{"formula": "HfO2 (Pca2₁) doped with Ce at 6.25% of the cation sublattice", "case": "uniform switching with polar-spacer interchange, (001) film, ε_biax = +2%, one quasirandom Hf30Ce2O64 cell", "xc": "r2SCAN+rVV10", "remark": "this method missed its lab check; the path passes a structure below both polar states; real films switch at far lower fields", "intrinsic coercive field from the path's steepest slope (forward) [MV/cm]": 19.8, "intrinsic coercive field from the path's steepest slope (backward) [MV/cm]": 20.2}
{"formula": "ZrO2:Sr (Pca2₁, 3.12% cation-site substitution, 1.56% of O sites vacant for charge balance)", "case": "uniform switching with polar-spacer interchange, (111) film, ε_biax = -1%, one quasirandom Zr31SrO63 cell", "xc": "PBEsol", "remark": "the same calculation in r2SCAN+rVV10 missed its lab check; real films switch at far lower fields", "intrinsic coercive field from the path's steepest slope (forward) [MV/cm]": 8.4, "intrinsic coercive field from the path's steepest slope (backward) [MV/cm]": 5.6}
{"formula": "polar orthorhombic (Pca21) Hf0.5Zr0.5O2 with Ti on 6.25% of the cation sites", "case": "(111) film at 0% biaxial strain, one quasi-random Hf15Zr15Ti2O64 cell, uniform polarization reversal through the tetragonal structure", "xc": "PBEsol", "remark": "the same calculation in r2SCAN+rVV10 missed its lab check; real films switch at far lower fields", "intrinsic coercive field from the path's steepest slope (forward) [MV/cm]": 12.6, "intrinsic coercive field from the path's steepest slope (backward) [MV/cm]": 13.8}
{"formula": "Sc-substituted wurtzite AlN (16.7% cation-site substitution)", "case": "uniform switching path through layered-hexagonal, (0001) film, ε_biax = -2%, one quasirandom Al40Sc8N48 cell", "xc": "r²SCAN", "remark": "the same calculation in r2SCAN+rVV10 missed its lab check; real films switch at far lower fields", "intrinsic coercive field from the path's steepest slope (forward) [MV/cm]": 39.3, "intrinsic coercive field from the path's steepest slope (backward) [MV/cm]": 39.4}
{"formula": "polar orthorhombic (Pca21) Hf0.5Zr0.5O2 with Ca on 9.38% of the cation sites and compensating vacancies on 4.69% of the O sites", "case": "stress-free, one quasi-random Zr15Hf14Ca3O61 cell, uniform polarization reversal with oxygen crossing the cation planes, through Pbcm", "xc": "r²SCAN", "remark": "the same calculation in r2SCAN+rVV10 missed its lab check; a more distorted form of the stress-free polar phase is lower; real films switch at far lower fields", "intrinsic coercive field from the path's steepest slope (forward) [MV/cm]": 23.8, "intrinsic coercive field from the path's steepest slope (backward) [MV/cm]": 19.2}
{"formula": "Pca2₁ ZrO2 with La on 12.5% and Nb on 12.5% of the cation sites", "case": "stress-free, single Zr24La4Nb4O64 special quasirandom structure, collective polarization reversal through the nonpolar tetragonal intermediate", "xc": "LDA", "remark": "the same calculation in r2SCAN+rVV10 missed its lab check; the polar phase is strongly distorted; real films switch at far lower fields", "intrinsic coercive field from the path's steepest slope (forward) [MV/cm]": 6.6, "intrinsic coercive field from the path's steepest slope (backward) [MV/cm]": 6.7}
{"formula": "polar orthorhombic (Pca21) ZrO2 with Ga on 6.25% of the cation sites and F on 3.12% of the anion sites", "case": "stress-free, one quasi-random Zr30Ga2O62F2 cell, uniform polarization reversal with the polar and spacer layers swapping roles", "xc": "r²SCAN", "remark": "the same calculation in r2SCAN+rVV10 missed its lab check; real films switch at far lower fields", "intrinsic coercive field from the path's steepest slope (forward) [MV/cm]": 8.5, "intrinsic coercive field from the path's steepest slope (backward) [MV/cm]": 3.0}
{"formula": "o-HfO2 (Pca2₁, polar)", "case": "(011)-oriented layer strained biaxially by +3%, whole-crystal polarization flip by way of the tetragonal polymorph", "xc": "LDA", "remark": "the same calculation in r2SCAN+rVV10 missed its lab check; the tetragonal structure is distorted; real films switch at far lower fields", "intrinsic coercive field from the path's steepest slope (forward) [MV/cm]": 14.1, "intrinsic coercive field from the path's steepest slope (backward) [MV/cm]": 14.4}
{"formula": "Gd,Ga-codoped polar orthorhombic (Pca2_1) ZrO2 with Gd on 3.12% and Ga on 3.12% of the cation sites and compensating vacancies on 1.56% of the O sites", "case": "stress-free, one SQS (Zr30GdGaO63), homogeneous switching, polar layers become spacers and spacers become polar", "xc": "LDA", "remark": "the same calculation in r2SCAN+rVV10 missed its lab check; real films switch at far lower fields", "intrinsic coercive field from the path's steepest slope (forward) [MV/cm]": 9.7, "intrinsic coercive field from the path's steepest slope (backward) [MV/cm]": 7.6}
{"formula": "HfO2 (Pca2₁) doped with Ti at 6.25% of the cation sublattice", "case": "(111) film, 0% biaxial strain, Hf30Ti2O64 SQS cell, homogeneous polarization switching via the tetragonal phase", "xc": "PBEsol", "remark": "the same calculation in r2SCAN+rVV10 missed its lab check; the tetragonal structure is distorted; real films switch at far lower fields", "intrinsic coercive field from the path's steepest slope (forward) [MV/cm]": 16.3, "intrinsic coercive field from the path's steepest slope (backward) [MV/cm]": 19.2}
{"formula": "ZrO2:Mg (Pca2₁, 3.12% cation-site substitution, 1.56% of O sites vacant for charge balance)", "case": "uniform switching with polar-spacer interchange, (001) film, ε_biax = -3%, one quasirandom Zr31MgO63 cell", "xc": "r2SCAN+rVV10", "remark": "this method missed its lab check; real films switch at far lower fields", "intrinsic coercive field from the path's steepest slope (forward) [MV/cm]": 11.3, "intrinsic coercive field from the path's steepest slope (backward) [MV/cm]": 8.3}
{"formula": "ZrO2:Gd (Pca2₁, 6.25% cation-site substitution, 1.56% of O sites vacant for charge balance)", "case": "uniform switching with polar-spacer interchange, (001) film, ε_biax = +2%, one quasirandom Zr30Gd2O63 cell", "xc": "r²SCAN", "remark": "the same calculation in r2SCAN+rVV10 missed its lab check; real films switch at far lower fields", "intrinsic coercive field from the path's steepest slope (forward) [MV/cm]": 22.1, "intrinsic coercive field from the path's steepest slope (backward) [MV/cm]": 20.3}
{"formula": "Mg-substituted wurtzite ZnO (50% cation-site substitution)", "case": "uniform switching path through layered-hexagonal, (0001) film, ε_biax = -1%, one quasirandom Zn24Mg24O48 cell", "xc": "PBEsol", "remark": "the same calculation in r2SCAN+rVV10 missed its lab check; real films switch at far lower fields", "intrinsic coercive field from the path's steepest slope (forward) [MV/cm]": 25.8, "intrinsic coercive field from the path's steepest slope (backward) [MV/cm]": 26.0}
{"formula": "ZrO2 (Pca2₁) doped with Si at 6.25% of the cation sublattice", "case": "Zr30Si2O64 SQS (one configuration), (111) film strained biaxially by 0%, collective polarization reversal, anions crossing the cation planes, Pbcm-mediated", "xc": "PBEsol", "remark": "the same calculation in r2SCAN+rVV10 missed its lab check; real films switch at far lower fields", "intrinsic coercive field from the path's steepest slope (forward) [MV/cm]": 17.1, "intrinsic coercive field from the path's steepest slope (backward) [MV/cm]": 19.3}
{"formula": "Al-substituted wurtzite Ga0.75Sc0.25N (25% cation-site substitution)", "case": "0 GPa, one Ga24Sc12Al12N48 quasirandom supercell, spatially uniform +P to −P switching through P6_3/mmc", "xc": "PBEsol", "remark": "the same calculation in r2SCAN+rVV10 missed its lab check; real films switch at far lower fields", "intrinsic coercive field from the path's steepest slope (forward) [MV/cm]": 21.4, "intrinsic coercive field from the path's steepest slope (backward) [MV/cm]": 21.3}
{"formula": "polar orthorhombic (Pca21) Hf0.5Zr0.5O2 with Ge on 6.25% of the cation sites", "case": "stress-free, one quasi-random Hf15Zr15Ge2O64 cell, uniform polarization reversal through the tetragonal structure", "xc": "PBEsol", "remark": "the same calculation in r2SCAN+rVV10 missed its lab check; real films switch at far lower fields", "intrinsic coercive field from the path's steepest slope (forward) [MV/cm]": 8.5, "intrinsic coercive field from the path's steepest slope (backward) [MV/cm]": 8.9}
{"formula": "HfO2:Ba (Pca2₁, 3.12% cation-site substitution, 1.56% of O sites vacant for charge balance)", "case": "Hf31BaO63 SQS (one configuration), (111) film strained biaxially by -1%, collective polarization reversal, anions crossing the cation planes, Pbcm-mediated", "xc": "r2SCAN+rVV10", "remark": "this method missed its lab check; real films switch at far lower fields", "intrinsic coercive field from the path's steepest slope (forward) [MV/cm]": 18.4, "intrinsic coercive field from the path's steepest slope (backward) [MV/cm]": 20.7}
{"formula": "charge-compensated Mo-doped polar orthorhombic HfO2 (Pca2_1) with Mo on 6.25% and vacancies on 3.12% of the cation sites", "case": "stress-free, one SQS (Hf29Mo2O64), homogeneous switching, polar layers become spacers and spacers become polar", "xc": "r²SCAN", "remark": "the same calculation in r2SCAN+rVV10 missed its lab check; another path to the same state is lower; real films switch at far lower fields", "intrinsic coercive field from the path's steepest slope (forward) [MV/cm]": 17.6, "intrinsic coercive field from the path's steepest slope (backward) [MV/cm]": 13.6}
{"formula": "o-Hf0.5Zr0.5O2 (Pca2₁, polar)", "case": "(111) film, -2% biaxial strain, Hf16Zr16O64 SQS cell, homogeneous polarization switching via the tetragonal phase", "xc": "r²SCAN", "remark": "the same calculation in r2SCAN+rVV10 missed its lab check; real films switch at far lower fields", "intrinsic coercive field from the path's steepest slope (forward) [MV/cm]": 10.6, "intrinsic coercive field from the path's steepest slope (backward) [MV/cm]": 11.3}
{"formula": "Hf0.5Zr0.5O2 (Pca2₁) doped with Ce at 6.25% of the cation sublattice", "case": "(001) film, -1% biaxial strain, Hf15Zr15Ce2O64 SQS cell, homogeneous polarization switching via the tetragonal phase", "xc": "r²SCAN", "remark": "the same calculation in r2SCAN+rVV10 missed its lab check; real films switch at far lower fields", "intrinsic coercive field from the path's steepest slope (forward) [MV/cm]": 12.3, "intrinsic coercive field from the path's steepest slope (backward) [MV/cm]": 11.8}
{"formula": "wurtzite AlN with B on 4.17% of the cation sites", "case": "(0001) film at +3% biaxial strain, one quasi-random Al46B2N48 cell, uniform polarization reversal through the layered hexagonal structure", "xc": "LDA", "remark": "the same calculation in r2SCAN+rVV10 missed its lab check; real films switch at far lower fields", "intrinsic coercive field from the path's steepest slope (forward) [MV/cm]": 23.5, "intrinsic coercive field from the path's steepest slope (backward) [MV/cm]": 23.5}
{"formula": "Zr-doped polar orthorhombic (Pca2_1) HfO2 with Zr on 75% of cation sites, the dopants filling adjacent cation planes normal to the polar phase's c axis in turn", "case": "Zr24Hf8O64 simulation cell under stress-free conditions, homogeneous 180° switching through the Pbcm structure with oxygen crossing the metal-atom planes", "xc": "LDA", "remark": "the same calculation in r2SCAN+rVV10 missed its lab check; real films switch at far lower fields", "intrinsic coercive field from the path's steepest slope (forward) [MV/cm]": 15.3, "intrinsic coercive field from the path's steepest slope (backward) [MV/cm]": 15.2}
{"formula": "Si-doped polar orthorhombic (Pca2_1) HfO2 with Si on 3.12% of the cation sites and uncompensated vacancies on 1.56% of the O sites", "case": "zero external stress, single Hf31SiO63 SQS cell, concerted ferroelectric switching by O migration across the cation layers via Pbcm", "xc": "LDA", "remark": "the same calculation in r2SCAN+rVV10 missed its lab check; real films switch at far lower fields", "intrinsic coercive field from the path's steepest slope (forward) [MV/cm]": 18.9, "intrinsic coercive field from the path's steepest slope (backward) [MV/cm]": 19.3}
{"formula": "Hf0.25Zr0.75O2 (Pca2₁) doped with Ge at 6.25% of the cation sublattice", "case": "stress-free, one SQS (Zr23Hf7Ge2O64), homogeneous switching, polar layers become spacers and spacers become polar", "xc": "PBEsol", "remark": "the same calculation in r2SCAN+rVV10 missed its lab check; another path to the same state is lower; real films switch at far lower fields", "intrinsic coercive field from the path's steepest slope (forward) [MV/cm]": 11.0, "intrinsic coercive field from the path's steepest slope (backward) [MV/cm]": 11.3}
{"formula": "ZrO2:Pb (Pca2₁, 3.12% cation-site substitution, 1.56% of O sites vacant for charge balance)", "case": "zero external stress, single Zr31PbO63 SQS cell, concerted ferroelectric switching by O migration across the cation layers via Pbcm", "xc": "r2SCAN+rVV10", "remark": "this method missed its lab check; real films switch at far lower fields", "intrinsic coercive field from the path's steepest slope (forward) [MV/cm]": 13.2, "intrinsic coercive field from the path's steepest slope (backward) [MV/cm]": 13.2}
{"formula": "HfO2:Ba (Pca2₁, 9.38% cation-site substitution, 4.69% of O sites vacant for charge balance)", "case": "zero external stress, single Hf29Ba3O61 SQS cell, concerted ferroelectric switching by O migration across the cation layers via Pbcm", "xc": "LDA", "remark": "the same calculation in r2SCAN+rVV10 missed its lab check; a more distorted form of the stress-free polar phase is lower; includes an atom's hop to another site; real films switch at far lower fields", "intrinsic coercive field from the path's steepest slope (forward) [MV/cm]": 18.0, "intrinsic coercive field from the path's steepest slope (backward) [MV/cm]": 18.8}
{"formula": "In-substituted wurtzite Al0.67Sc0.33N (2.08% cation-site substitution)", "case": "0 GPa, one Al31Sc16InN48 quasirandom supercell, spatially uniform +P to −P switching through P6_3/mmc", "xc": "PBEsol", "remark": "the same calculation in r2SCAN+rVV10 missed its lab check; real films switch at far lower fields", "intrinsic coercive field from the path's steepest slope (forward) [MV/cm]": 9.2, "intrinsic coercive field from the path's steepest slope (backward) [MV/cm]": 9.1}
{"formula": "Hf0.5Zr0.5O2:Sc (Pca2₁, 6.25% cation-site substitution, 1.56% of O sites vacant for charge balance)", "case": "(111) film, -2% biaxial strain, Hf15Zr15Sc2O63 SQS cell, homogeneous polarization switching via the tetragonal phase", "xc": "LDA", "remark": "the same calculation in r2SCAN+rVV10 missed its lab check; real films switch at far lower fields", "intrinsic coercive field from the path's steepest slope (forward) [MV/cm]": 9.3, "intrinsic coercive field from the path's steepest slope (backward) [MV/cm]": 8.9}
{"formula": "polar orthorhombic (Pca21) ZrO2 with Y on 6.25% of the cation sites, Sc on 6.25% of the cation sites and compensating vacancies on 3.12% of the O sites", "case": "stress-free, one quasi-random Zr28Y2Sc2O62 cell, uniform polarization reversal with the polar and spacer layers swapping roles", "xc": "r²SCAN", "remark": "the same calculation in r2SCAN+rVV10 missed its lab check; a more distorted form of the stress-free polar phase is lower; real films switch at far lower fields", "intrinsic coercive field from the path's steepest slope (forward) [MV/cm]": 5.0, "intrinsic coercive field from the path's steepest slope (backward) [MV/cm]": 2.5}
{"formula": "Gd,Sc-codoped polar orthorhombic (Pca2_1) Hf0.5Zr0.5O2 with Gd on 6.25% and Sc on 6.25% of the cation sites and compensating vacancies on 3.12% of the O sites", "case": "zero external stress, single Hf14Zr14Gd2Sc2O62 SQS cell, concerted ferroelectric switching by O migration across the cation layers via Pbcm", "xc": "r²SCAN", "remark": "the same calculation in r2SCAN+rVV10 missed its lab check; the polar phase is strongly distorted; real films switch at far lower fields", "intrinsic coercive field from the path's steepest slope (forward) [MV/cm]": 21.5, "intrinsic coercive field from the path's steepest slope (backward) [MV/cm]": 23.9}
{"formula": "HfO2:Ca (Pca2₁, 3.12% cation-site substitution, 1.56% of O sites vacant for charge balance)", "case": "(111) film, +3% biaxial strain, Hf31CaO63 SQS cell, homogeneous polarization switching via the tetragonal phase", "xc": "LDA", "remark": "the same calculation in r2SCAN+rVV10 missed its lab check; the tetragonal structure is no minimum here, so the path may pass by others; real films switch at far lower fields", "intrinsic coercive field from the path's steepest slope (forward) [MV/cm]": 8.0, "intrinsic coercive field from the path's steepest slope (backward) [MV/cm]": 9.9}
{"formula": "polar orthorhombic (Pca21) Hf0.5Zr0.5O2 with Ce on 25% of the cation sites", "case": "stress-free, one quasi-random Hf12Zr12Ce8O64 cell, uniform polarization reversal through the tetragonal structure", "xc": "r2SCAN+rVV10", "remark": "this method missed its lab check; real films switch at far lower fields", "intrinsic coercive field from the path's steepest slope (forward) [MV/cm]": 5.5, "intrinsic coercive field from the path's steepest slope (backward) [MV/cm]": 4.1}